Simulation summary

| Crystal | Symmetry | Case | Method | Remark | Result |
|---|---|---|---|---|---|
| LiAg6F12 | R-3 | - | Meep, on r2SCAN | - | wire-grid extinction ratio at 193 nm 3.0 dB; wire-grid transmittance at 193 nm 69 % |
| Pd8Au2Ge | C2/m | - | Meep, on r2SCAN | - | wire-grid extinction ratio at 193 nm 14.3 dB; wire-grid transmittance at 193 nm 25 % |
| perovskite calcium titanate | Pnma | gap: HSE06, wavelength: 193, period: 100, width: 30, height: 150 | an index that was given by hand | with an index that was given by hand | wire-grid extinction ratio at 193 nm 29.2 dB; wire-grid transmittance at 193 nm 28 %; film's refractive index n at 193 nm 1.96; film's extinction coefficient k at 193 nm 1.35 |
| MgZr2 | R-3m | - | Meep, on r2SCAN | - | wire-grid extinction ratio at 193 nm 10.6 dB; wire-grid transmittance at 193 nm 26 % |
| Bi5Se8 | F-43m | - | Meep, on r2SCAN | - | wire-grid extinction ratio at 193 nm 8.4 dB; wire-grid transmittance at 193 nm 24 % |
| pseudowollastonite-type strontium germanate | - | - | Meep, on r2SCAN with the gap of HSE06 | - | wire-grid extinction ratio at 193 nm 4.5 dB; wire-grid transmittance at 193 nm 74 % |
| Ge2Sb2Se5 | P-3m1 | - | Meep, on r2SCAN+D4 with the gap of HSE06 | - | wire-grid extinction ratio at 193 nm 5.6 dB; wire-grid transmittance at 193 nm 20 % |
| Nd3AsSe2 | Immm | gap: HSE06, wavelength: 193, period: 40, width: 12, height: 150 | Meep, on r2SCAN+rVV10 | - | wire-grid extinction ratio at 193 nm 39.8 dB; wire-grid transmittance at 193 nm 55 % |
| Y3MoO7 | C2221 | - | Meep, on r2SCAN+U with the gap of HSE06 | - | wire-grid extinction ratio at 193 nm 12.4 dB; wire-grid transmittance at 193 nm 48 % |
| CdBiAs | P1 | - | Meep, on r2SCAN | - | wire-grid extinction ratio at 193 nm 7.9 dB; wire-grid transmittance at 193 nm 25 % |
| magnesium orthovanadate | Cmce | gap: G0W0, wavelength: 193, period: 100, width: 30, height: 150 | Meep, on r2SCAN with the gap of G₀W₀@r2SCAN | - | wire-grid extinction ratio at 193 nm 29.9 dB; wire-grid transmittance at 193 nm 19 % |
| Fe5Sn | P-3m1 | - | Meep, on r2SCAN | - | wire-grid extinction ratio at 193 nm 25.8 dB; wire-grid transmittance at 193 nm 28 % |
| CoIn2Ga6 | Fm-3m | - | Meep, on r2SCAN | - | wire-grid extinction ratio at 193 nm 4.4 dB; wire-grid transmittance at 193 nm 27 % |
| Mg2GaSn | Amm2 | - | Meep, on r2SCAN+rVV10 | - | wire-grid extinction ratio at 193 nm 4.1 dB; wire-grid transmittance at 193 nm 28 % |
| Ba3Ta2O7 | I4/mmm | - | Meep, on r2SCAN | - | wire-grid extinction ratio at 193 nm 33.1 dB; wire-grid transmittance at 193 nm 28 % |
| chalcopyrite CuAlSe2 | I-42d | gap: HSE06, wavelength: 193, period: 100, width: 30, height: 200 | Meep, on r2SCAN with the gap of HSE06 | - | wire-grid extinction ratio at 193 nm 43.6 dB; wire-grid transmittance at 193 nm 8 % |
| La2H3O | Pn-3m | - | Meep, on r2SCAN+rVV10 | - | wire-grid extinction ratio at 193 nm 23.7 dB; wire-grid transmittance at 193 nm 31 % |
| GdPdSi3 | I4mm | - | Meep, on r2SCAN+rVV10 | - | wire-grid extinction ratio at 193 nm 18.4 dB; wire-grid transmittance at 193 nm 30 % |
| luzonite-type In0.75Ga0.25As | P-43m | gap: own, wavelength: 193, period: 100, width: 30, height: 150 | Meep, on r2SCAN with the gap of VASP's r2SCAN+rVV10 | - | wire-grid extinction ratio at 193 nm 16.5 dB; wire-grid transmittance at 193 nm 33 % |
| Ba5Cr5O14 | P-3m1 | - | Meep, on r2SCAN+U with the gap of HSE06 | - | wire-grid extinction ratio at 193 nm 27.3 dB; wire-grid transmittance at 193 nm 26 % |
| MnCoAl5 | P4/mmm | - | Meep, on r2SCAN | - | wire-grid extinction ratio at 193 nm 14.5 dB; wire-grid transmittance at 193 nm 33 % |
| CaNi2Al | Pmma | - | Meep, on r2SCAN | - | wire-grid extinction ratio at 193 nm 7.8 dB; wire-grid transmittance at 193 nm 21 % |
| chalcopyrite-type zinc germanium phosphide | - | - | Meep, on r2SCAN+rVV10 with the gap of HSE06 | - | wire-grid extinction ratio at 193 nm 23.7 dB; wire-grid transmittance at 193 nm 37 % |
| HfCrSi | Pnma | - | Meep, on r2SCAN | - | wire-grid extinction ratio at 193 nm 26.6 dB; wire-grid transmittance at 193 nm 28 % |
| LiMnVO4 | Cmcm | gap: HSE06, wavelength: 193, period: 100, width: 30, height: 200 | Meep, on r2SCAN+U with the gap of HSE06 | - | wire-grid extinction ratio at 193 nm 41.3 dB; wire-grid transmittance at 193 nm 21 % |
| Ho2PbC | P63/mmc | - | Meep, on r2SCAN | - | wire-grid extinction ratio at 193 nm 14.1 dB; wire-grid transmittance at 193 nm 25 % |
| Mg2Si5N8 | Cc | - | Meep, on r2SCAN with the gap of HSE06 | - | wire-grid extinction ratio at 193 nm 5.2 dB; wire-grid transmittance at 193 nm 68 % |
| SrCrO(BO3) | Pnma | - | Meep, on r2SCAN+U with the gap of HSE06 | - | wire-grid extinction ratio at 193 nm 8.2 dB; wire-grid transmittance at 193 nm 59 % |
| ZrFe3Si2 | C2/m | - | Meep, on r2SCAN | - | wire-grid extinction ratio at 193 nm 23.6 dB; wire-grid transmittance at 193 nm 29 % |
| BaIn2Bi | Cmcm | - | Meep, on r2SCAN+rVV10 | - | wire-grid extinction ratio at 193 nm 7.0 dB; wire-grid transmittance at 193 nm 26 % |
| L12 Ni3Sn | Pm-3m | - | Meep, on r2SCAN | - | wire-grid extinction ratio at 193 nm 19.2 dB; wire-grid transmittance at 193 nm 29 % |
| BaLaO | P4/nmm | - | Meep, on r2SCAN | - | wire-grid extinction ratio at 193 nm 9.5 dB; wire-grid transmittance at 193 nm 26 % |